Ga5Pt2 (space group C2/c); r²SCAN; platinum 5d occupation number per atom 8.9; barycentre of the filled part of the Pt 5d band referenced to the Fermi energy -4.23 eV; gallium 4s occupation number per atom 1.1; barycentre of the filled part of the Ga 4s band referenced to the Fermi energy -6.57 eV; gallium 4p occupation number per atom 2.0; barycentre of the filled part of the Ga 4p band referenced to the Fermi energy -4.13 eV
BiPd9Mg2 (space group P4/mmm); r²SCAN; worst-axis resistivity scaling figure of merit ρ_0 × λ 14.1 ×10⁻¹⁶ Ω m²
WSc2B6 (space group P6/mmm); r²SCAN; imaginary dielectric function ε_2 (interband only) at 3 eV 14; imaginary dielectric function ε_2 (interband only) at 5 eV 9.6
NiLi2Na2TeO6 (space group C2); r2SCAN+U; nickel 3d occupation number per atom 8.2; centroid of the occupied Ni 3d PDOS (E_VBM = 0) -2.49 eV; tellurium 5s occupation number per atom 0.7; centroid of the occupied Te 5s PDOS (E_VBM = 0) -9.25 eV; tellurium 5p occupation number per atom 1.3; centroid of the occupied Te 5p PDOS (E_VBM = 0) -5.35 eV